{"formula": "ZnEt2 adsorbed on bare tetragonal SrTiO3(001), TiO2-ended", "case": "coverage 0.83 per nm², reacted: split into ZnC2H5 (on O) and C2H5 (on Ti), 1 Zn-C bond opened", "xc": "r2SCAN+rVV10", "remark": "not checked against measurements; the real surface's reconstruction is left out; other products may be lower", "energy of reactive adsorption from the gas phase, negative for exothermic adsorption [eV]": -1.78}
{"formula": "CO2 adsorbed on aminated monoclinic HfO2(001), with 3.8 bridging NH2 and 3.8 bridging OH per nm²", "case": "coverage 0.95 per nm², reacted: CH2NO2 (with NH2 from the surface, on Hf)", "xc": "r2SCAN+rVV10", "remark": "not checked against measurements; the surface is metastable, as it has a lower form; other products may be lower", "energy of reactive adsorption from the gas phase, negative for exothermic adsorption [eV]": -1.24}
{"formula": "GeH4* on bixbyite In2O3(111) fluorinated with 3.4 bridging F per nm²", "case": "coverage 0.56 per nm², reacted: split into GeH3 (on O) and H (on O), 1 Ge-H bond opened", "xc": "RPBE-D3//r2SCAN+rVV10", "remark": "not checked against measurements; electrons probably enter the slab's conduction band, so it's sensitive to the cell and method; other products may be lower", "energy of reactive adsorption from the gas phase, negative for exothermic adsorption [eV]": -0.86}
{"formula": "Si2Cl6 on clean In0.5Ga0.5As(110)", "case": "coverage 0.69 per nm², reacted: split into Si2Cl5 (on As) and Cl (on Ga), 1 Si-Cl bond opened", "xc": "RPBE-D3//r2SCAN+rVV10", "remark": "the same calculation in r2SCAN+rVV10 missed its lab check; the alloy is an ordered stand-in; other products may be lower", "energy of reactive adsorption from the gas phase, negative for exothermic adsorption [eV]": -1.26}